ordered Cs$_{0.5}$Rb$_{0.5}$YSe$_{2}$ (11$\bar{2}$0) (P$\bar{6}$m2, #187), 4.2 Å film by N12-SX => CBM depth below vacuum 1.85 eV
fergusonite LuNbO4 (C2/c), (010) surface, 16.2 Å film by HSE06 => CBM depth below vacuum 3.26 eV
K$_{5}$H$_{4}$F (100) (Immm, #71), 5.9 Å film by PBEsol => CBM depth below vacuum 0.83 eV
Pb$_{3}$SeTe$_{2}$ (010) (Pmmn, #59), 6.4 Å film by r2SCAN => CBM depth below vacuum 3.09 eV
CaBi$_{2}$O$_{4}$ (010) (Fdd2, #43), 14.9 Å film by r2SCAN => CBM depth below vacuum 2.50 eV
SrCuAs (11$\bar{2}$0) (P$\bar{6}$m2, #187), 10.4 Å film by r²SCAN+SOC => CBM depth below vacuum 3.11 eV
ordered Ba$_{0.5}$Ca$_{0.5}$Te$_{2}$ (100) (P4/nbm, #125), 3.4 Å film by PBEsol => CBM depth below vacuum 3.73 eV
Ba$_{4}$N$_{2}$HBr (11$\bar{2}$0) (R$\bar{3}$m, #166), 8.0 Å film by r²SCAN+D3(BJ)-ATM => CBM depth below vacuum 0.99 eV